α-cristobalite SiO2(101) with a single-silanol density of 4.9 nm⁻², band of the Si-O stretch of OH bonded to Si (mixed with the motion of the slab's own bonds; 2 modes per cell) at the reacting site before the step Hf-O-H* + SiCl4 → Hf-O-SiCl3* + HCl (earlier: HfCl4 binds at O-H and loses Cl as HCl, then H2O replaces the grafted group's Cl with OH, releasing HCl (three times)), 1.6 nm² cell
functional: r2SCAN+rVV10
mean bond distance of the stretching bonds: 1.615 Å
Cartesian spring constant between the bonded atoms along the internuclear axis: 28.1 eV/Å²
contrib. of named motion to band: 63 %

clean Si(001)-2×1, band of the antisymmetric Si-H stretch of SiH3 bonded to Si (one mode per cell) at the reacting site after the step Si2H6(g) → Si2H5* + H* (at the two atoms of one dimer (bare Si and bare C)), 2.4 nm² cell
functional: rev-vdW-DF2
remark: the product may have lower forms
mean bond distance of the stretching bonds: 1.497 Å